Simulation summary

At the LAK on r2SCAN geometries level, an O atom (bonded to 2 In and 2 Zn; 3.66 Å from the defect) at interstitial H (charge +1; as a hydroxyl; nearest metals Zn at 2.3 Å, Zn at 2.3 Å, Zn at 2.6 Å, Zn at 2.6 Å and In at 2.8 Å) in InGaZnO₄ in the amorphous phase (remark: such values missed their lab check; a learned potential made the glass) shows a ¹⁷O quadrupole coupling constant (C_Q) of 2.03 MHz.

According to LAK on r2SCAN geometries, an O atom (bonded to 2 In and 2 Ga at 1.92 to 2.26 Å) in amorphous indium-gallium oxide (2:1 In:Ga) (quenched sample no. 2, free of defects) (remark: such values missed their lab check; a learned potential made the glass) has a ¹⁷O quadrupole coupling constant (C_Q) of 1.70 MHz.

According to HSE06 ΔSCF on r2SCAN+rVV10 geometries, a Hf atom (in C6H17HfN2O; bonded to O and 2 N, and to 2 O of the surface) of the adsorbed product of the step O-Hf(NEtMe)3* + H2O → O-Hf(NEtMe)2(OH)* + HNEtMe (earlier: Hf(NEtMe)4 binds at O-H and loses NEtMe as HNEtMe) on α-cristobalite SiO₂(101) slab with single (Q3) silanols at a coverage of 4.9 nm⁻² (adsorbed at an areal density of 0.61/nm²) (remark: not checked against measurements; the product may have lower forms; less sure for a transition metal in a compound) has a shift in Hf 4f7/2 binding energy from that of Hf with 4 N nearest neighbours in Hf(NEtMe)4 vapour of 1.03 eV.

According to ωB97M(2) with measured sublimation enthalpies and rev-vdW-DF2's formation energy of the solid, the reaction Ru(C6H6)(chd)(g) + 3 [AlH(CH3)2]2(g) → RuAl6(s) + 2 C6H6(g) + 1/2 H2(g) + 5 CH3(g) + 7 CH4(g) (chd: 1,3-cyclohexadiene) (remark: the same calculation in ωB97M-V missed its lab check) has a ΔH(298 K) of reaction of 4.03 eV.

At the HISS level, a Si dangling bond (backed by three Si) near the interface of HfO2 on Si(001) (0.6 Å into the Si from interface 1, the upper (001) face of Si against HfO2) (remark: one site in one model; shallow levels aren't counted; a nearby site is lower; a lower state of another sort isn't counted) shows a most stable defect charge state with the Fermi energy at the top of the silicon valence band of 1 e and a stable charge state at the Si CBM of -1 e.

According to HSE06, Fe on Ga's site in GaAl7N8 (Cm) (an ordered alloy, with the pure elements as reservoirs) (remark: a hybrid suits this metal reservoir poorly; not checked against measurements) has a defect formation energy E^f for a mid-gap Fermi level of 1.11 eV, a most stable charge state with the Fermi level at midgap of 0.00 e, a defect formation energy at the valence band maximum (q = +1) of 0.76 eV, a defect formation energy at the valence band maximum (q = 0) of 1.11 eV and a defect formation energy at the valence band maximum (q = -1) of 4.40 eV.

At the r2SCAN+rVV10 level, polar orthorhombic (space group No. 29) Hf₀.₅Zr₀.₅O₂ with Sn on 6.25% of cation sites and uncompensated V_O on 1.56% of the O sublattice (fully relaxed, one Hf₁₅Zr₁₅Sn₂O₆₃ special quasirandom structure (SQS), single-domain, x_1 along the long axis and x_3 along P, with P referenced to fluorite) (remark: not checked against measurements) shows a piezoelectric stress coefficient e33 of -1.51 C/m², a piezoelectric stress coefficient e31 of -1.97 C/m², a piezoelectric stress coefficient e32 of -1.81 C/m², a piezoelectric stress coefficient e15 of -0.31 C/m² and a piezoelectric stress coefficient e24 of 0.63 C/m².

At the RPBE//rev-vdW-DF2 level, CH₂CH* → C₂H₂* + H* on Hf/N-terminated HfN(100) (remark: the program warned about an electronic state) shows an E_TS − E_IS, with the adsorbed reactant as initial state of 1.07 eV.